Calculated properties

## amorphous mixed oxide of indium, gallium and zinc in the atomic proportions 1:1:2, O atom (bonded to 1 In, 1 Ga and 2 Zn; to 1 In, 1 Ga and 1 Zn without the defect; 3.52 Å from the defect) at an O vacancy (charge +2; the missing O was bonded to 1 In and 3 Zn; nearest metals Zn at 2.0 Å, Zn at 2.0 Å, Zn at 2.3 Å, In at 2.4 Å and In at 3.3 Å)
LAK on r²SCAN geometries results
remark: such values missed their lab check; a learned potential made the glass; includes a lasting rearrangement of the glass
NQCC C_Q for ¹⁷O: 3.26 MHz

## amorphous In-Ga-O with In:Ga = 3:1, O atom (bonded to 1 In and 2 Ga; 3.00 Å from the defect) at an O vacancy holding one H (charge -1; as H on metal; the missing O was bonded to 1 In and 2 Ga; nearest metals Ga at 1.7 Å, Ga at 1.9 Å, In at 2.0 Å, In at 3.2 Å and Ga at 3.2 Å)
LAK on r²SCAN geometries results
remark: such values missed their lab check; a learned potential made the glass; it may ionize in a larger cell; metals trap two of the electrons, and in HSE06 such forms are almost never as stable as charge +1
NQCC C_Q for ¹⁷O: 4.19 MHz